Simulation summary

CuNi9O10 (P-1, no. 2) / r2SCAN+U (remark: the magnetic order is undecided) / largest site-resolved magnetic moment: 1.66 μ_B / net magnetization: 0.06 T
KSr7Cu4(AsO4)7(SO4) (Pm) / r2SCAN+U / largest site-resolved magnetic moment: 0.71 μ_B / net magnetization: 0.00 T / energy change from FM to the most stable non-FM ordering: -10 meV per magnetic atom
Ti17O32 (C2/m, no. 12) / r²SCAN (remark: the magnetic order is undecided) / largest site-resolved magnetic moment: 0.40 μ_B / net magnetization: 0.03 T / magnitude of the spin polarization at the Fermi level: 31 %
Ni3RhAs4Se4 (P1) / r²SCAN / largest site-resolved magnetic moment: 0.61 μ_B / net magnetization: 0.00 T / magnitude of the spin polarization at the Fermi level: 0.00 % / energy change from FM to the most stable non-FM ordering: -8 meV per magnetic atom
CsSc3Ru2Sn (I4/mmm, no. 139) / r²SCAN (remark: the magnetic order is undecided) / largest site-resolved magnetic moment: 0.06 μ_B / net magnetization: 0.01 T / magnitude of the spin polarization at the Fermi level: 3 %
Cr17FeSi36 (P4/mmm, no. 123) / r²SCAN (remark: the magnetic order is undecided) / largest site-resolved magnetic moment: 1.44 μ_B / net magnetization: 0.03 T / magnitude of the spin polarization at the Fermi level: 57 % / energy change from FM to the most stable non-FM ordering: -9 meV per magnetic atom
CaCeAlO4 (I4mm, no. 107) / r2SCAN+U (remark: the magnetic order is undecided) / largest site-resolved magnetic moment: 0.93 μ_B / net magnetization: 0.14 T / energy change from FM to the most stable non-FM ordering: 0.0 meV per magnetic atom
BeNiAl4O8 (P63mc, no. 186) / r2SCAN+U / largest site-resolved magnetic moment: 1.71 μ_B / net magnetization: 0.00 T / energy change from FM to the most stable non-FM ordering: -3 meV per magnetic atom
CsMnSe2 (P6222) / r2SCAN+rVV10 / largest site-resolved magnetic moment: 3.49 μ_B / net magnetization: 0.00 T / energy change from FM to the most stable non-FM ordering: -130 meV per magnetic atom
Lu3HfV4O12 (P21/m, no. 11) / r²SCAN (remark: the magnetic order is undecided) / largest site-resolved magnetic moment: 1.72 μ_B / net magnetization: 0.00 T / magnitude of the spin polarization at the Fermi level: 0.00 % / energy change from FM to the most stable non-FM ordering: -12 meV per magnetic atom
BaRuO4 (I41/amd, no. 141) / r²SCAN / largest site-resolved magnetic moment: 0.79 μ_B / net magnetization: 0.00 T / energy change from FM to the most stable non-FM ordering: -13 meV per magnetic atom
MnWSb7(BF4)7F36 (Cmm2) / r2SCAN+rVV10 (remark: the magnetic order is undecided) / largest site-resolved magnetic moment: 3.67 μ_B / net magnetization: 0.06 T / energy change from FM to the most stable non-FM ordering: 0.0 meV per magnetic atom